We ran r2SCAN meta-GGA on BeHg3S2Se2 (Fmm2, no. 42) and found that its mean bond length at the Hg site for 4-fold coordination is 2.625 Å.
We ran r2SCAN meta-GGA on Hg2O4W (C2/c, no. 15) and found that its mean bond length at the Hg site for 4-fold coordination is 2.469 Å.
When Cd2HgMg2S6Zn (Cm, no. 8) is calculated with HSE06 hybrid DFT, the mean bond length at the Hg site for 4-fold coordination is 2.557 Å and the mean bond length at the Mg site for 4-fold coordination is 2.453 Å.
When Cd3HgMgO5 (P1, no. 1) is calculated with r2SCAN meta-GGA, the mean bond length at the Hg site for 4-fold coordination is 2.270 Å.
We ran r2SCAN meta-GGA on MgCd2Hg2O5 (P1) and found that its mean bond length at the Hg site for 4-fold coordination is 2.268 Å.
When Cd3HgS3Te (Pc, no. 7) is calculated with r2SCAN meta-GGA, the mean bond length at the Hg site for 4-fold coordination is 2.636 Å and the mean bond length at the Cd site for 4-fold coordination is 2.623 Å.
We ran HSE06 hybrid DFT on Cd2Hg3S6Zn (Cm, no. 8) and found that its mean bond length at the Hg site for 4-fold coordination is 2.552 Å.
When CdZn2HgSeTe3 (Cm) is calculated with r2SCAN meta-GGA, the mean bond length at the Hg site for 4-fold coordination is 2.794 Å and the mean bond length at the Zn site for 4-fold coordination is 2.621 Å.
We ran r2SCAN meta-GGA on ZnHg3Se2STe (Pm) and found that its mean bond length at the Hg site for 4-fold coordination is 2.690 Å and its mean bond length at the Zn site for 4-fold coordination is 2.506 Å.